compound	space group	system	functional	enthalpy of formation [eV per atom]
cubic strontium ruthenium oxide (SrRu₄O₁₂)	Im3̄, no. 204	-	r²SCAN	-1.15
orthorhombic niobium nickel arsenide (NbNiAs₂)	Pnma, no. 62	spin polarisation off	r²SCAN+rVV10	-0.57
orthorhombic potassium lithium tin nitride (K₄LiSn₂N₃)	P2₁2₁2₁, no. 19	-	r²SCAN	-0.24
orthorhombic aluminum tin silicide (Al₂SnSi₂)	Pmm2, no. 25	-	r²SCAN	0.06
orthorhombic bismuth copper titanium oxide (BiCuTiO₄)	Pmc2₁, no. 26	-	r²SCAN+rVV10	-2.00
La2Sm3Th3O12	R3m	-	r²SCAN0	-3.78
tetragonal potassium titanium oxide (K₄TiO₄)	P4̄2₁c, no. 114	-	r²SCAN	-2.24
monoclinic Ca₂Bi₂(PO₄)₃Cl	Cm, no. 8	-	r²SCAN	-2.46
tetragonal Y-Rh-Au-Hg compound Y₂Rh₃AuHg₂	P4̄m2, no. 115	-	r²SCAN+rVV10	-0.56
Ta3Sn	Pm-3n	-	r²SCAN	-0.08
monoclinic chromium gallium silicide (Cr₂Ga₃Si)	P2, no. 3	-	r²SCAN	-0.06
triclinic silver ruthenium oxide (Ag₄RuO₅)	P1̄, no. 2	-	r²SCAN	-0.46